Calculated properties

With r2SCAN, we obtain for GaN (P63mc) with S on 1.39% of the N sites (6.1×10²⁰ cm⁻³) (periodic array of neutral dopants, at the undoped r2SCAN lattice, no spin-orbit coupling) (remark: not checked against measurements) a calculated band gap of the pristine host of 2.326 eV.
With LAK on r2SCAN geometries, we obtain for C2/m β-Ga2O3 with 2.78% Br-for-O substitution (1.6×10²¹ dopants per cm³) (periodic array of neutral dopants, site beside 3 Ga (1 of them tetrahedral), at the undoped r2SCAN lattice, no spin-orbit coupling) (remark: not checked against measurements) a calculated band gap of the pristine host of 3.243 eV.
With HSE06 on r2SCAN geometries, we obtain for ZnO (space group P6_3mc) doped with 8.8×10²⁰ cm⁻³ of Sb replacing 2.08% of the Zn atoms (regular array of uncharged dopant atoms, r2SCAN-optimized cell of the undoped host, site point group 3m, spin-orbit effects omitted) (remark: not checked against measurements) a calculated band gap of the pristine host of 2.513 eV.
Calculations on heavily P-doped 4H-SiC (P6_3mc) with 6.25% substitution on the C sublattice (3.0×10²¹ cm⁻³) (periodic supercell, dopant charge state q = 0, h site next to 4 Si, undoped r2SCAN cell parameters, site point group 3m, SOC not included) with TASK on r2SCAN geometries (remark: not checked against measurements) yield a calculated band gap of the pristine host of 2.955 eV.
With TASK on r2SCAN geometries, we obtain for SiGe (space group F-43m) doped with 2.2×10²⁰ cm⁻³ Bi occupying 0.926% of the Si sublattice (ordered alloy, neutral dopants in a periodic supercell, undoped r2SCAN lattice parameters, without SOC) (remark: not checked against measurements) a calculated band gap of the pristine host of 1.105 eV.
With TASK on r2SCAN geometries, we obtain for GaAs (F-43m) with S on 1.56% of the As sites (3.4×10²⁰ cm⁻³) (periodic array of neutral dopants, at the undoped r2SCAN lattice, no spin-orbit coupling) (remark: not checked against measurements) a calculated band gap of the pristine host of 1.543 eV.
Calculations on Ge-doped InP (F-43m, 6.25% of In sites substituted, 1.2×10²¹ cm⁻³) (periodically repeated neutral impurity, at the pure host's r2SCAN+rVV10 lattice constants, SOC not included) with TASK on r2SCAN geometries (remark: not checked against measurements) yield a calculated band gap of the pristine host of 1.835 eV.
With LAK on r2SCAN geometries, we obtain for 3C-SiC (F-43m) with P on 3.12% of the Si sites (1.5×10²¹ cm⁻³) (periodic array of neutral dopants, at the undoped r2SCAN lattice, no spin-orbit coupling) (remark: not checked against measurements) a calculated band gap of the pristine host of 2.134 eV.
With TASK on r2SCAN geometries, we obtain for Ge (Fd-3m) doped with 0.781 at.% substitutional Bi (3.4×10²⁰ cm⁻³) (periodically repeated neutral dopants, lattice constants fixed at the undoped r2SCAN values, no SOC, L-point conduction band edge) (remark: not checked against measurements; the band edge that is followed isn't the host's outermost in this method) a calculated band gap of the pristine host of 0.785 eV.
Calculations on 2H-MoSe2:Ta (P63/mmc, [Ta] = 6.7×10²⁰ cm⁻³, 4.17% of Mo sites) (bulk layered host at its undoped r2SCAN+rVV10 lattice constants, regularly spaced neutral dopants, without spin-orbit effects) with TASK on r2SCAN+rVV10 geometries (remark: not checked against measurements) yield a calculated band gap of the pristine host of 1.223 eV.
With HSE06 on r2SCAN geometries, we obtain for Cd-doped GaN (P63mc, 2.78% of Ga sites substituted, 1.2×10²¹ cm⁻³) (neutral dopants in a periodic supercell, undoped r2SCAN lattice parameters, without SOC) (remark: not checked against measurements) a calculated band gap of the pristine host of 3.199 eV.
Calculations on GaAs (space group F-43m) doped with 3.4×10²⁰ cm⁻³ Ge occupying 1.56% of the As sublattice (neutral dopants in a periodic supercell, undoped r2SCAN lattice parameters, without SOC) with r2SCAN (remark: not checked against measurements) yield a calculated band gap of the pristine host of 0.925 eV.
Calculations on P42/mnm SnO2 with [W_Sn] = 1.7×10²¹ cm⁻³ (6.25% of Sn sites) (neutral dopants in a periodic supercell, undoped r2SCAN lattice parameters, without SOC) with HSE06 on r2SCAN geometries (remark: not checked against measurements) yield a calculated band gap of the pristine host of 2.827 eV.
Calculations on Sb-doped InGaZnO4 (R3m, 25% of Zn sites substituted, 3.1×10²¹ cm⁻³) (Ga and Zn ordered into separate layers, periodic C_1h impurity centers in the neutral charge state, lattice vectors from r2SCAN before doping, SOC off) with LAK on r2SCAN geometries (remark: not checked against measurements) yield a calculated band gap of the pristine host of 1.981 eV.
With TASK on r2SCAN geometries, we obtain for InAs (space group F-43m) doped with 5.6×10²⁰ cm⁻³ Si occupying 3.12% of the As sublattice (periodically repeated neutral impurity, at the pure host's r2SCAN+rVV10 lattice constants, SOC not included) (remark: not checked against measurements) a calculated band gap of the pristine host of 0.654 eV.
Calculations on P63mc 4H-SiC with 1.56% substitution of Si by Sb (7.6×10²⁰ cm⁻³) (periodic supercell, dopant charge state q = 0, h site next to 4 C, undoped r2SCAN cell parameters, site point group 3m, SOC not included) with HSE06 on r2SCAN geometries (remark: not checked against measurements) yield a calculated band gap of the pristine host of 3.136 eV.
Calculations on Ge (Fd-3m) with Sn on 0.781% of the Ge sites (3.4×10²⁰ cm⁻³) (periodic array of neutral dopants, at the undoped r2SCAN lattice, no spin-orbit coupling, conduction band edge taken at L) with LAK on r2SCAN geometries (remark: not checked against measurements) yield a calculated band gap of the pristine host of 0.754 eV and a calculated E_LUMO − E_HOMO of the doped cell over the sampled k-points of 0.740 eV.
Calculations on Ce-doped InGaZnO4 (R3m, 11.1% of Ga sites substituted, 1.4×10²¹ cm⁻³) (Ga and Zn ordered into separate layers, periodic impurities in the neutral charge state, lattice vectors from r2SCAN before doping, SOC off) with HSE06 on r2SCAN geometries (remark: not checked against measurements) yield a calculated band gap of the pristine host of 2.995 eV and a calculated E_LUMO − E_HOMO of the doped cell over the sampled k-points of 0.203 eV.
With TASK on r2SCAN geometries, we obtain for GaN (P63mc) with Mg on 1.39% of the Ga sites (6.1×10²⁰ cm⁻³) (periodic array of neutral dopants, at the undoped r2SCAN lattice, no spin-orbit coupling) (remark: not checked against measurements) a calculated band gap of the pristine host of 2.982 eV.
Calculations on O-doped InP (F-43m, 6.25% of P sites substituted, 1.2×10²¹ cm⁻³) (periodically repeated neutral impurity, at the pure host's r2SCAN+rVV10 lattice constants, SOC not included) with HSE06 on r2SCAN geometries (remark: not checked against measurements) yield a calculated band gap of the pristine host of 1.393 eV.
Calculations on Si-doped GaAs (F-43m, 6.25% of As sites substituted, 1.4×10²¹ cm⁻³) (neutral dopants in a periodic supercell, undoped r2SCAN lattice parameters, without SOC) with LAK on r2SCAN geometries (remark: not checked against measurements) yield a calculated band gap of the pristine host of 1.404 eV.
Calculations on Ge (Fd-3m) with Si on 1.56% of the Ge sites (6.8×10²⁰ cm⁻³) (periodic array of neutral dopants, at the undoped r2SCAN lattice, no spin-orbit coupling, conduction band edge taken at L) with HSE06 on r2SCAN geometries (remark: not checked against measurements; the band edge that is followed isn't the host's outermost in this method) yield a calculated band gap of the pristine host of 0.734 eV.
Calculations on Sb-doped InGaZnO4 (R3m, 11.1% of In sites substituted, 1.4×10²¹ cm⁻³) (Ga and Zn ordered into separate layers, periodic impurities in the neutral charge state, lattice vectors from r2SCAN before doping, SOC off) with HSE06 on r2SCAN geometries (remark: not checked against measurements) yield a calculated band gap of the pristine host of 2.995 eV and a calculated E_LUMO − E_HOMO of the doped cell over the sampled k-points of 1.508 eV.
Calculations on 2H-WS2 (P63/mmc) doped on the S site to Cl/(Cl + S) = 6.25% (2.3×10²¹ cm⁻³) (bulk layered host at its undoped r2SCAN+rVV10 lattice constants, regularly spaced neutral dopants, without spin-orbit effects) with LAK on r2SCAN+rVV10 geometries (remark: not checked against measurements) yield a calculated band gap of the pristine host of 1.193 eV.
Calculations on ZnO (space group P6_3mc) doped with 5.9×10²⁰ cm⁻³ of Ga replacing 1.39% of the Zn atoms (neutral dopants in a periodic supercell, undoped r2SCAN lattice parameters, without SOC) with r2SCAN (remark: not checked against measurements) yield a calculated band gap of the pristine host of 1.232 eV.
Calculations on GaAs (space group F-43m) doped with 3.4×10²⁰ cm⁻³ Sn occupying 1.56% of the Ga sublattice (neutral dopants in a periodic supercell, undoped r2SCAN lattice parameters, without SOC) with LAK on r2SCAN geometries (remark: not checked against measurements) yield a calculated band gap of the pristine host of 1.416 eV.
With TASK on r2SCAN geometries, we obtain for SnO2 (P42/mnm) with Sb on 4.17% of the Sn sites (1.1×10²¹ cm⁻³) (periodic array of neutral dopants, at the undoped r2SCAN lattice, no spin-orbit coupling) (remark: not checked against measurements) a calculated band gap of the pristine host of 2.653 eV.
Calculations on Sn-doped Si3Ge (P-4m2, 2.08% of Si sites substituted, 7.5×10²⁰ cm⁻³) (ordered alloy, periodic array of neutral dopants, site beside 2 Si and 2 Ge, at the undoped r2SCAN lattice, site symmetry mm2, no spin-orbit coupling) with LAK on r2SCAN geometries (remark: not checked against measurements) yield a calculated band gap of the pristine host of 0.929 eV.
With r2SCAN, we obtain for N-doped Si3Ge (P-4m2, 6.25% of Ge sites substituted, 7.5×10²⁰ cm⁻³) (ordered alloy, periodic array of neutral dopants, at the undoped r2SCAN lattice, site symmetry m, no spin-orbit coupling) (remark: not checked against measurements) a calculated band gap of the pristine host of 0.553 eV.
With r2SCAN, we obtain for Bi-doped GaAs (F-43m, 6.25% of As sites substituted, 1.4×10²¹ cm⁻³) (neutral dopants in a periodic supercell, undoped r2SCAN lattice parameters, without SOC) (remark: not checked against measurements) a calculated band gap of the pristine host of 0.925 eV and a calculated E_LUMO − E_HOMO of the doped cell over the sampled k-points of 0.823 eV.
Calculations on Te-doped Si3Ge (P-4m2, 2.08% of Si sites substituted, 7.5×10²⁰ cm⁻³) (ordered alloy, periodic array of neutral dopants, site beside 2 Si and 2 Ge, at the undoped r2SCAN lattice, site symmetry mm2, no spin-orbit coupling) with r2SCAN (remark: not checked against measurements) yield a calculated band gap of the pristine host of 0.553 eV.
Calculations on 2H-MoS2 (P63/mmc) with Ta on 2% of the Mo sites (3.7×10²⁰ cm⁻³) (bulk layered crystal, periodic array of neutral dopants, at the undoped r2SCAN+rVV10 lattice, no spin-orbit coupling) with TASK on r2SCAN+rVV10 geometries (remark: not checked against measurements; the band edge that is followed isn't the host's outermost in this method) yield a calculated band gap of the pristine host of 1.226 eV.